DFT results

crystal & symmetry & method & result \\
\hline
tetragonal Ti$_4$NbRu$_5$ & No. 123 & r2SCAN meta-GGA & ΔH$_f$ -0.72 eV/atom \\
tetragonal Mg$_4$RhCu & No. 123 & r2SCAN meta-GGA & ε$_2$ at 3 eV excluding the intraband (Drude) term 9.0; ε$_2$ at 5 eV excluding the intraband (Drude) term 3.3 \\
tetragonal Sc$_5$AgAu$_4$ & No. 123 & r2SCAN meta-GGA & (ρλ)_max (worst transport axis) 13.6 ×10⁻¹⁶ Ω m² \\
rhombohedral MgAg$_4$Al$_2$ & No. 166 & r2SCAN meta-GGA & absorption cross section per unit volume of a small sphere in water from 400 to 700 nm 15 μm²/μm³; absorption cross section per unit volume of a small sphere in water from 700 to 1350 nm 3.2 μm²/μm³ \\
CaSn3Se4 & Pm & r2SCAN+rVV10 & first-neighbor distance r(Sn–Se) 2.74 Å; first-neighbor distance r(Ca–Se) 2.90 Å \\
rhombohedral Ba$_7$Rh(BO$_3$)$_6$ & No. 148 & r2SCAN meta-GGA & hull distance 0.0 meV per atom; E$_{coh}$ 6.18 eV/atom; volumetric mass density 5.01 g cm⁻³ \\
ScCrTeO6 & P-31c & r2SCAN+U & magnitude of m$_s$(Cr) with SOC 2.41 μB \\
CuGaOS & P21/c & r2SCAN shifted to the HSE06 gap & computed absorption threshold measured from the band-gap energy 0.03 eV; E$_{onset}$ (direct absorption, α = 10/μm) 2.96 eV; direct-transition absorption coefficient α(589 nm) 4.1 per μm; photovoltaic efficiency limit of a 0.5 μm film from direct optical transitions 31.8 % \\
tetragonal LiGdOS & No. 129 & r2SCAN meta-GGA & first-neighbor distance r(Gd–O) 2.26 Å; first-neighbor distance r(Li–S) 2.42 Å \\
tetragonal Li$_2$SrNbF$_8$ & No. 82 & r2SCAN meta-GGA & mean Bader charge on lithium atoms 0.92 e; mean Bader charge on strontium atoms 1.73 e; mean Bader charge on niobium atoms 2.74 e; mean Bader charge on fluorine atoms -0.79 e \\
monoclinic OsC$_3$O$_3$I$_2$ & No. 12 & r2SCAN+rVV10 & K/μ 1.75; longitudinal elastic wave velocity (v$_l$) 2.02 km s⁻¹; shear-wave speed c$_s$ 1.15 km s⁻¹; average sound speed v$_{avg}$ 1.28 km s⁻¹; characteristic Debye temperature Θ 137 K; minimum lattice thermal conductivity 0.31 W/m-K \\
triclinic MnV(PO$_4$)$_2$(OH)$_2$ & No. 2 & HSE06 hybrid DFT & computed energy gap 2.75 eV \\
monoclinic CaCrF$_5$ & No. 15 & r2SCAN+U & modulus of rigidity 35.6 GPa; elastic modulus 93.1 GPa; Poisson ratio (ν) 0.31; volumetric mass density 3.14 g cm⁻³; bulk modulus 80.7 GPa; universal elastic anisotropy (A$_U$) 4.8 \\
hexagonal CrNi$_5$ & No. 189 & r2SCAN meta-GGA & ε$_2$ at 0.5 eV excluding the intraband (Drude) term 124; ε$_2$ at 0.75 eV excluding the intraband (Drude) term 78; ε$_2$ at 1 eV excluding the intraband (Drude) term 74; ε$_2$ at 1.25 eV excluding the intraband (Drude) term 52; ε$_2$ at 1.5 eV excluding the intraband (Drude) term 39; ε$_2$ at 2 eV excluding the intraband (Drude) term 24 \\
orthorhombic CsSrBr$_3$ & No. 62 & HSE06 hybrid DFT & computed E$_g$^dir 5.88 eV; computed band gap with SOC 5.71 eV; computed smallest same-k valence-to-conduction gap with SOC 5.71 eV \\
Co3Zn2 & R-3m & r2SCAN meta-GGA & magnetization M 0.32 μB per atom \\